Simulation summary

* gallium zinc oxide (amorphous, 1 Ga per 2 Zn), Zn atom (bonded to 3 O; to 4 O without the defect; 1.85 Å from the defect) at an O vacancy with one H 3.9 Å away (charge -1; as H on metal; the missing O was bonded to 1 Ga and 3 Zn; the metals nearest to the vacant site are Zn at 1.5 Å, Zn at 1.6 Å, Zn at 1.8 Å, Zn at 2.0 Å and Zn at 3.3 Å): r2SCAN meta-GGA (remark: such values missed their lab check; a learned potential made the glass; metals trap two of the electrons, and in HSE06 such forms are almost never as stable as charge +1; the sign means little, as η is near 1) ⁶⁷Zn quadrupole coupling constant (C_Q) -19.9 MHz, quadrupolar asymmetry 0.90
* Mo/o-ZrO2/Mo stack in short circuit ((001)-oriented Pca2_1 film, (110)-oriented metal), 8 cation planes thick, bcc Mo strained to fit the film, abrupt single-domain model, polarization counted from cubic fluorite, with 1 O added for each outermost cation at its top interface, polarized toward the top interface: r2SCAN+rVV10 (remark: not checked against measurements) E_z in the film (+z along the out-of-plane polarization) 0.1 MV/cm
* trinickel silicide (Pm-3m, #221), Al impurity, rich limits set by the pure elements or spontaneous vacancies, ignoring other compounds: PBEsol on r2SCAN geometries (remark: not checked against measurements; a lower, disordered structure isn't counted; this route is in doubt) Q_int (equilibrium, Ni-rich, from the most stable site) 5.95 eV, Q_int (equilibrium, Si-rich, from the most stable site) 5.20 eV
* O vacancy with added H near the interface of SiO2 on the polar faces of 4H-SiC (model 3), 0.8 Å into the amorphous SiO2 from interface 1, the Si face, (0001), of 4H-SiC against SiO2: r2SCAN meta-GGA (remark: one site in one model; not checked against measurements) E_bind of H (isolated-atom reference, positive = stable against loss of the atom), same charge +1 with and without the atom 4.29 eV, energy required to remove the bound H as a free atom when the Fermi level lies at the 4H-SiC valence band maximum (VBM) 2.89 eV, binding energy with respect to free atomic hydrogen for a mid-gap Fermi level in 4H-SiC (positive means favourable) 1.59 eV
* tungsten disilicide (I4/mmm, #139), B_Si: RPBE (remark: not checked against measurements) formation energy above that of the most favorable B site, at the Si-rich extreme where the formation energy of a native defect falls to zero 0.37 eV
* the reaction (CH3)2NNH2* → CH3N(CH2)NH2* + H* on Ru(0001) precovered with 9.8 CO per nm², 1.02 nm² cell: rev-vdW-DF2 (remark: this method missed its lab check on clean surfaces' barriers; the layer rearranges into a higher form than its reference, and a lower one may exist; any barrier to entering the layer is left out) apparent activation barrier, referenced to the gas-phase reactant -0.91 eV
* cubic yttrium oxide, Si_Y-Zr_Y complex, charge 0, on the Y site with 6 O at 2.25 to 2.33 Å: r2SCAN meta-GGA (remark: such values missed their lab check) ΔE_B(O 1s) w.r.t. perfect bulk (initial-state approx., 1 atom, 3.5 Å from defect center) 0.28 eV, ΔE_B(O 1s) w.r.t. perfect bulk (initial-state approx., 1 atom, 3.8 Å from defect center) 0.26 eV, ΔE_B(O 1s) w.r.t. perfect bulk (initial-state approx., 1 atom, 4.4 Å from defect center) -0.05 eV, ΔE_B(O 1s) w.r.t. perfect bulk (initial-state approx., 1 atom, 4.7 Å from defect center) -0.03 eV, ΔE_B(O 1s) w.r.t. perfect bulk (initial-state approx., 1 atom, 4.9 Å from defect center) 0.17 eV
* monoclinic ZrO2 (P21/c), Ta on Zr's site next to Y on Zr's site, charge 0, atom: Y with 7 O at 2.16 to 2.33 Å, part of the defect: r2SCAN ΔSCF (remark: such values missed their lab check, which had only other elements) Y 3d XPS chemical shift vs. Y on the Zr site (q = -1) 0.25 eV, Y 3d initial-state CLS vs. Y_Zr (q = -1) 0.25 eV, final-state contribution to the Y 3d core-level shift relative to Y on the Zr site in charge state -1 0.00 eV
* amorphous indium gallium zinc oxide with an atomic ratio of In:Ga:Zn = 2:1:1, metal with a share of the trapped electrons at an O vacancy holding one H (charge -1; with two electrons trapped on metals): LAK on r2SCAN geometries (remark: such values missed their lab check, which had only other elements; a learned potential made the glass; most sites may ionize in a larger cell; some sites aren't minima in HSE06; some sites include a lasting rearrangement of the glass; most sites are probably less stable than at charge +1) mean absolute value of C_Q(In-115) over the 3 sites bonded to 4 O plus 1 H 239 MHz, average absolute ¹¹⁵In quadrupole coupling constant C_Q for the 5 sites where In is bonded to 5 O 242 MHz
* amorphous In2O3 (a-In2O3), In atom (bonded to 6 O; to 5 O without the defect; 3.72 Å from the defect) at interstitial H (charge -1; as H on metal; nearest metals In at 1.9 Å, In at 2.0 Å, In at 2.8 Å, In at 3.0 Å and In at 3.3 Å): r2SCAN meta-GGA (remark: such values missed their lab check, which had only other elements; a learned potential made the glass; usually not the lowest form at this charge) ¹¹⁵In quadrupolar coupling constant C_Q 177 MHz, quadrupolar asymmetry 0.74
* Cu (Fm-3m), solute Pb on the (111) surface, unreconstructed, with the A step (close-packed, with a square microfacet), on the vicinal (557) surface with terraces 12.4 Å wide, one Pb per 7.6 Å of step, relative to Pb in place of a top-layer Cu atom in the terrace's middle: DFT (PBEsol) (remark: not checked against measurements; sensitive to the k-mesh) site energy for substitution of a step-edge Cu atom -0.34 eV, relative energy of the solute on a first-layer Cu lattice site at the base of the step 0.43 eV, site energy as a step-attached adatom (extra Cu atom referenced to the bulk) -0.23 eV, E_site (solute adatom on the terrace, μ_Cu = E_bulk per atom) 0.40 eV
* reaction H2* + I* → HI* + H* on Sc/Si-terminated ScSi(010) (axes c < a < b): harmonic transition-state theory on RPBE//rev-vdW-DF2 log10 of the forward rate constant in site⁻¹ s⁻¹ at 200 °C and unit coverages -9.2, log10 of the forward rate constant in site⁻¹ s⁻¹ at 300 °C and unit coverages -5.7, log10 of the forward rate constant in site⁻¹ s⁻¹ at 400 °C and unit coverages -3.2, 300 °C reverse rate constant per site at unit coverages, log10(k/s⁻¹) 11.6
* Ni interstitial in a-Ta3N5, charge +2, mean over cells: r2SCAN meta-GGA (remark: a learned potential made the glass) atoms-in-molecules charge of Ni in the pre-migration state 1.00 e, total magnetisation at the starting point of the migration path 1 Bohr magnetons, d_NN(Ni) in the initial state of migration 1.96 Å, initial-state strain energy of the glass matrix for migration 1.69 eV
* amorphous SiO2 slab bearing 4.1 OH per square nanometer of surface, band of the antisymmetric C-H stretch of CH3 bonded to N (the 2nd highest in wavenumber of 3 such; 2 modes per cell) at the reacting site before the step O-H* + (O)2Hf(NEtMe)2* → (O)3Hf(NEtMe)* + HNEtMe (earlier: Hf(NEtMe)4 binds at O-H and loses NEtMe as HNEtMe, then the grafted group loses NEtMe as HNEtMe to another O-H), 1.5 nm² cell: r2SCAN+rVV10 (remark: such values missed their lab check in r2SCAN+rVV10; one small patch, and a learned potential made the glass) minimum harmonic wavenumber among the band's modes 3032 cm^-1, maximum harmonic wavenumber among the band's modes 3052 cm^-1, band position in the harmonic approximation with the electric vector perpendicular to the surface 3033 cm^-1, harmonic wavenumber for an electric field parallel to the surface 3050 cm^-1
* adsorbate-free Ta(110), intact adsorbed SiMe2(NMe2)2, coverage 0.81 per nm²: r2SCAN on r2SCAN+rVV10 geometries (remark: at best metastable, as a reacted form is lower) surface work function in the presence of the adsorbate 3.08 eV
* near-interface O vacancy in HfO2/GaN(0001), 0.8 Å into the amorphous HfO2 from interface 1, the Ga face, (0001), of GaN against HfO2, at a site bonded to 1 Ga + 2 Hf, Fermi level at the VBM of GaN, against O2 molecules: HSE06 hybrid DFT (remark: one site in one model; includes a wider rearrangement of the stack; not converged with the cell's size; not checked against measurements) formation energy, charge state +1 2.82 eV, formation energy, charge state 0 4.84 eV